Computed values

Re diffusion in bulk bcc Mo; RPBE (remark: the same calculation in r2SCAN missed its lab check); activation energy for diffusion (including any defect formation energy) 4.05 eV
B diffusion along the Σ3 (111)[1-10] symmetric tilt grain boundary in fcc Ir; r²SCAN (remark: this method missed its lab check); sum of migration energy along [1-10] and any defect formation energy 1.75 eV; sum of migration energy along [11-2] and any defect formation energy 1.75 eV; minimum activation energy over directions, referenced to bulk diffusion -0.65 eV; difference between grain-boundary and bulk activation energies plus segregation energy (lowest-barrier direction) -0.62 eV
Zr migration along the Σ5 (210)[001] symmetric tilt grain boundary in fcc Rh; RPBE (remark: the same calculation in r2SCAN missed its lab check); sum of migration energy along [001] and any defect formation energy 2.09 eV; sum of migration energy along [1-20] and any defect formation energy 2.39 eV; minimum activation energy over directions, referenced to bulk diffusion -1.13 eV; difference between grain-boundary and bulk activation energies plus segregation energy (lowest-barrier direction) -1.70 eV
Pt diffusing along the (10-11)[1-210] STGB of hcp Ru; r²SCAN (remark: this method missed its lab check); sum of migration energy along [1-210] and any defect formation energy 3.76 eV; sum of migration energy along [10-1-2] and any defect formation energy 4.36 eV; minimum activation energy over directions, referenced to bulk diffusion -1.27 eV; difference between grain-boundary and bulk activation energies plus segregation energy (lowest-barrier direction) -1.33 eV